DFT results

According to DFT (PBE), LiInTe2 (space group P3m1) (+2.25% biaxial strain in the (0001) plane, other dimensions held) has an energy relative to the unstrained cell of 6.689 meV/atom and a mean in-plane stress, positive in tension of 1.232 GPa.
At the PET-MAD-S 1.6 (machine-learned potential) level, magnesia (MgO) (-3% uniaxial strain along [111]) shows an energy relative to the unstrained cell of 9.251 meV/atom and a uniaxial stress, positive in tension of -10.70 GPa.
At the MACE-MPA-0+D3(BJ) (machine-learned potential) level, normal spinel manganese gallate (+3% uniaxial strain along [110], other dimensions held) shows an energy relative to the unstrained cell of 7.918 meV/atom and a uniaxial stress, positive in tension of 7.460 GPa.
According to DFT (PBE), ordered ZnSn<sub>0.5</sub>Ge<sub>0.5</sub>O<sub>3</sub> (space group #146) (+3% biaxial strain in the (10-10) plane, other dimensions held) (remark: doubtful) has an energy relative to the unstrained cell of 22.27 meV/atom.
At the MEAM (force field) level, Al<sub>4</sub>CoNi<sub>3</sub> (space group #229) (-1% biaxial strain in the (001) plane) shows an energy relative to the unstrained cell of -0.588 meV/atom and a mean in-plane stress, positive in tension of 0.769 GPa.
According to PET-MAD-S 1.6 (machine-learned potential), ordered Ba<sub>0.5</sub>Sr<sub>0.5</sub>HfO<sub>3</sub> (space group #123) (+0.8% biaxial strain in the (001) plane) has an energy relative to the unstrained cell of 2.160 meV/atom and a mean in-plane stress, positive in tension of 2.982 GPa.
At the Stillinger-Weber (force field) level, ordered Cd<sub>0.75</sub>Zn<sub>0.25</sub>S (space group #215) (+1.5% shear strain between [001] and [110]) shows an energy relative to the unstrained cell of 0.723 meV/atom and a shear stress of 0.645 GPa.
According to GFN1-xTB (tight binding), ordered Sn<sub>0.5</sub>Ge<sub>0.5</sub> (space group #156) (+2.4% biaxial strain in the (0001) plane) has an energy relative to the unstrained cell of 9.108 meV/atom and a mean in-plane stress, positive in tension of 2.011 GPa.
At the DFT (r2SCAN) level, Cd<sub>2</sub>HgTe<sub>3</sub> (space group #119) (-2.4% biaxial strain in the (001) plane, other dimensions held) shows an energy relative to the unstrained cell of 12.44 meV/atom and a mean in-plane stress, positive in tension of -2.338 GPa.
At the GFN1-xTB (tight binding) level, WMo2S6 (space group Cm) (+1.5% uniaxial strain along [010]) (remark: doubtful: it relaxed to a cell whose proportions differ from the given one's by over 8%) shows an energy relative to the unstrained cell of 1.872 meV/atom and a uniaxial stress, positive in tension of 2.257 GPa.
At the rigid-ion Morse (force field) level, ordered Zn<sub>2</sub>Ge<sub>0.5</sub>Si<sub>0.5</sub>O<sub>4</sub> (space group #82) (+4.5% uniaxial strain along [100]) shows an energy relative to the unstrained cell of 4.879 meV/atom and a uniaxial stress, positive in tension of 3.134 GPa.
At the DFT (LDA) level, HfO2 (space group P42/nmc) (-3.6% biaxial strain in the (001) plane) shows an energy relative to the unstrained cell of 58.16 meV/atom and a mean in-plane stress, positive in tension of -25.69 GPa.
According to PET-OMat-S (machine-learned potential), Ga<sub>2</sub>IrPtSc<sub>4</sub> (space group #166) (+1.6% biaxial strain in the (0001) plane) has an energy relative to the unstrained cell of 5.521 meV/atom and a mean in-plane stress, positive in tension of 2.979 GPa.
At the rigid-ion Morse (force field) level, tetragonal perovskite BTO (+1.2% biaxial strain in the (110) plane) (remark: doubtful) shows an energy relative to the unstrained cell of 3.913 meV/atom and a mean in-plane stress, positive in tension of 3.989 GPa.
At the MACE-MPA-0 (machine-learned potential) level, AgAsBa (space group #194) (+1.5% biaxial strain in the (10-10) plane) shows an energy relative to the unstrained cell of 3.193 meV/atom and a mean in-plane stress, positive in tension of 1.172 GPa.
At the DFT (PBE) level, LiNbO3-type lithium tantalate (+2.4% biaxial strain in the (0001) plane) shows an energy relative to the unstrained cell of 7.704 meV/atom and a mean in-plane stress, positive in tension of 4.869 GPa.